Computed values

Formula  Space group  Case  Functional  Remark  Result
Mg3V2O8  R-3m  interstitial H  r2SCAN with HSE06 band edges  -  unpaired-electron count n<sub>unp</sub> at a net charge of +1 0.00; unpaired-electron count n<sub>unp</sub> at a net charge of 0 1
ilmenite-type ZnTiO3  R-3  Al on Zn's site  r2SCAN with HSE06 band edges  further charges may be stable  unpaired-electron count n<sub>unp</sub> at a net charge of +1 0.00; unpaired-electron count n<sub>unp</sub> at a net charge of 0 1
Ba<sub>2</sub>OSe  Pmn2<sub>1</sub>, orthorhombic  O self-interstitial  r2SCAN+rVV10 with HSE06 band edges  -  unpaired-electron count n<sub>unp</sub> at a net charge of 0 0.00; unpaired-electron count n<sub>unp</sub> at a net charge of -1 1; unpaired-electron count n<sub>unp</sub> at a net charge of -2 0.00
stannite Cu<sub>2</sub>ZnSiTe<sub>4</sub>  -  Mn atom occupying a Zn lattice site  r2SCAN+rVV10 with HSE06 band edges  -  unpaired-electron count n<sub>unp</sub> at a net charge of 0 5
KHfS2F  P21/m  Nb on Hf's site  r2SCAN with HSE06 band edges  -  unpaired-electron count n<sub>unp</sub> at a net charge of +1 0.00; unpaired-electron count n<sub>unp</sub> at a net charge of 0 1; unpaired-electron count n<sub>unp</sub> at a net charge of -1 2
PdP2  C2/c  Pd vacancy  r2SCAN with HSE06 band edges  further charges may be stable  unpaired-electron count n<sub>unp</sub> at a net charge of 0 0.00; unpaired-electron count n<sub>unp</sub> at a net charge of -1 1; unpaired-electron count n<sub>unp</sub> at a net charge of -2 0.00
Hf<sub>3</sub>O<sub>3</sub>N<sub>2</sub>  Cm, monoclinic  Mn atom occupying a Hf lattice site, at (0.73, 0, 0.88), Wyckoff 2a  r2SCAN with HSE06 band edges  -  unpaired-electron count n<sub>unp</sub> at a net charge of +3 0.00; unpaired-electron count n<sub>unp</sub> at a net charge of +2 1; unpaired-electron count n<sub>unp</sub> at a net charge of +1 2; unpaired-electron count n<sub>unp</sub> at a net charge of 0 3; unpaired-electron count n<sub>unp</sub> at a net charge of -1 4; unpaired-electron count n<sub>unp</sub> at a net charge of -2 5
anti-K2NiF4-type Ca<sub>4</sub>Bi<sub>2</sub>O  -  Bi-on-O antisite defect  r2SCAN+rVV10 with HSE06 band edges  -  unpaired-electron count n<sub>unp</sub> at a net charge of +3 0.00; unpaired-electron count n<sub>unp</sub> at a net charge of +1 0.00; unpaired-electron count n<sub>unp</sub> at a net charge of 0 1; unpaired-electron count n<sub>unp</sub> at a net charge of -1 0.00
BaAgSb  P63/mmc  La on Ba's site  r2SCAN+rVV10 with HSE06 band edges  -  unpaired-electron count n<sub>unp</sub> at a net charge of +1 0.00; unpaired-electron count n<sub>unp</sub> at a net charge of 0 1
Cu<sub>2</sub>HgSiTe<sub>3</sub>S  Cm, monoclinic  Te-site vacancy, at (0.64, 0, 0.19), Wyckoff 2a  r2SCAN+rVV10 with HSE06 band edges  -  unpaired-electron count n<sub>unp</sub> at a net charge of 0 0.00; unpaired-electron count n<sub>unp</sub> at a net charge of -1 1
RuSi<sub>4</sub>P<sub>4</sub>  P1, triclinic  Si-site vacancy, at (0.84, 0.97, 0.69), Wyckoff 1a  r2SCAN with HSE06 band edges  further charges may be stable  unpaired-electron count n<sub>unp</sub> at a net charge of +1 1; unpaired-electron count n<sub>unp</sub> at a net charge of 0 0.00; unpaired-electron count n<sub>unp</sub> at a net charge of -1 1; unpaired-electron count n<sub>unp</sub> at a net charge of -2 0.00; unpaired-electron count n<sub>unp</sub> at a net charge of -3 1
MgCd<sub>2</sub>S<sub>3</sub>  Imm2, orthorhombic  S-on-Cd antisite defect  r2SCAN with HSE06 band edges  -  unpaired-electron count n<sub>unp</sub> at a net charge of +2 0.00; unpaired-electron count n<sub>unp</sub> at a net charge of +1 1; unpaired-electron count n<sub>unp</sub> at a net charge of 0 0.00; unpaired-electron count n<sub>unp</sub> at a net charge of -1 1; unpaired-electron count n<sub>unp</sub> at a net charge of -2 0.00
CuAu-ordered In<sub>0.5</sub>Ga<sub>0.5</sub>P  -  Ga self-interstitial  r2SCAN with HSE06 band edges  further charges may be stable  unpaired-electron count n<sub>unp</sub> at a net charge of +3 0.00; unpaired-electron count n<sub>unp</sub> at a net charge of +2 1; unpaired-electron count n<sub>unp</sub> at a net charge of +1 0.00
BaZr(BO3)2  R-3  Al on Zr's site  r2SCAN with HSE06 band edges  further charges may be stable  unpaired-electron count n<sub>unp</sub> at a net charge of 0 1; unpaired-electron count n<sub>unp</sub> at a net charge of -1 0.00
diamond (carbon)  -  Co interstitial  r2SCAN with HSE06 band edges  -  unpaired-electron count n<sub>unp</sub> at a net charge of +2 1; unpaired-electron count n<sub>unp</sub> at a net charge of +1 2; unpaired-electron count n<sub>unp</sub> at a net charge of 0 1; unpaired-electron count n<sub>unp</sub> at a net charge of -1 0.00
Cu<sub>2</sub>S (dicopper sulfide)  P4<sub>3</sub>2<sub>1</sub>2, tetragonal  H interstitial  r2SCAN with HSE06 band edges  -  unpaired-electron count n<sub>unp</sub> at a net charge of +1 0.00; unpaired-electron count n<sub>unp</sub> at a net charge of 0 1; unpaired-electron count n<sub>unp</sub> at a net charge of -1 0.00
hexagonal cadmium(II) telluride  -  Cd-site vacancy  r2SCAN+rVV10 with HSE06 band edges  further charges may be stable  unpaired-electron count n<sub>unp</sub> at a net charge of +2 0.00; unpaired-electron count n<sub>unp</sub> at a net charge of 0 0.00; unpaired-electron count n<sub>unp</sub> at a net charge of -1 1; unpaired-electron count n<sub>unp</sub> at a net charge of -2 0.00
Mg<sub>2</sub>ZnTe<sub>3</sub>  Cc, monoclinic  N atom occupying a Te lattice site, at (0.38, 0.24, 0.62), Wyckoff 4a  r2SCAN+rVV10 with HSE06 band edges  further charges may be stable  unpaired-electron count n<sub>unp</sub> at a net charge of 0 1; unpaired-electron count n<sub>unp</sub> at a net charge of -1 0.00
Ba<sub>3</sub>V<sub>2</sub>O<sub>8</sub> (barium orthovanadate)  R-3m, rhombohedral  Mo atom occupying a vanadium lattice site  r2SCAN with HSE06 band edges  -  unpaired-electron count n<sub>unp</sub> at a net charge of +1 0.00; unpaired-electron count n<sub>unp</sub> at a net charge of 0 1
SrGaTaO<sub>5</sub>  C2/c, monoclinic  Ti atom occupying a Ta lattice site  r2SCAN with HSE06 band edges  -  unpaired-electron count n<sub>unp</sub> at a net charge of +2 1; unpaired-electron count n<sub>unp</sub> at a net charge of +1 0.00; unpaired-electron count n<sub>unp</sub> at a net charge of -1 0.00; unpaired-electron count n<sub>unp</sub> at a net charge of -2 1
SrTiSiO<sub>5</sub>  C2/c, monoclinic  Nb atom occupying a Ti lattice site  r2SCAN with HSE06 band edges  further charges may be stable  unpaired-electron count n<sub>unp</sub> at a net charge of +1 0.00; unpaired-electron count n<sub>unp</sub> at a net charge of 0 1
K2GeSe3  P-1  F on Se's site, site 2i at 0.37 0.81 0.92  r2SCAN+rVV10 with HSE06 band edges  -  unpaired-electron count n<sub>unp</sub> at a net charge of +1 0.00; unpaired-electron count n<sub>unp</sub> at a net charge of 0 1; unpaired-electron count n<sub>unp</sub> at a net charge of -1 0.00
Sr<sub>3</sub>Al<sub>2</sub>P<sub>4</sub>  C2/c, monoclinic  La atom occupying a Sr lattice site, Wyck. 4e, frac. coords [0, 0.1, 0.25]  r2SCAN with HSE06 band edges  -  unpaired-electron count n<sub>unp</sub> at a net charge of +1 0.00; unpaired-electron count n<sub>unp</sub> at a net charge of 0 1
GeAt4O12  P-1  interstitial At  r2SCAN with HSE06 band edges  -  unpaired-electron count n<sub>unp</sub> at a net charge of +5 0.00; unpaired-electron count n<sub>unp</sub> at a net charge of +4 1; unpaired-electron count n<sub>unp</sub> at a net charge of +3 0.00; unpaired-electron count n<sub>unp</sub> at a net charge of +1 0.00